{"compound": "In2 Te1", "space_group": "C2/m", "system": "biaxial ε_∥ = -4.5%, (001) plane", "method": "GGA-PBEsol", "remark": "without LO-TO splitting", "highest-frequency Γ mode without LO–TO splitting [cm-1]": 141}
{"compound": "Br6 Cd1 Cs1 Ga1", "space_group": "P312", "system": "cell parameters taken from CsScCdBr6", "method": "r²SCAN", "remark": "without LO-TO splitting", "highest-frequency Γ mode without LO–TO splitting [cm-1]": 192}
{"compound": "Cu1 In3 N2 S2", "space_group": "P-4m2", "method": "rev-vdW-DF2", "remark": "without LO-TO splitting", "highest-frequency Γ mode without LO–TO splitting [cm-1]": 490}
{"compound": "Ag1 Cu1 Pb1 S1 Se3 Sr1", "space_group": "P1", "method": "MACE-MPA-0 (machine-learned potential)", "remark": "without LO-TO splitting", "highest-frequency Γ mode without LO–TO splitting [cm-1]": 282}
{"compound": "ordered HgS0.8Te0.2", "space_group": "R3m", "method": "GGA-PBEsol", "remark": "without LO-TO splitting", "highest-frequency Γ mode without LO–TO splitting [cm-1]": 277}
{"compound": "Al3 Ti4", "space_group": "P6/mmm", "system": "sheared by +1.5% between the [1-100] and [0001] axes", "method": "MACE-MPA-0 (machine-learned potential)", "remark": "without LO-TO splitting", "highest-frequency Γ mode without LO–TO splitting [cm-1]": 414}
{"compound": "Ag1 Ba2 C1 Co1", "space_group": "P4/mmm", "method": "HSE", "remark": "without LO-TO splitting", "highest-frequency Γ mode without LO–TO splitting [cm-1]": 591}
{"compound": "Au1 Cu1 Pd2 V6", "space_group": "Amm2", "method": "r²SCAN", "remark": "without LO-TO splitting", "highest-frequency Γ mode without LO–TO splitting [cm-1]": 320}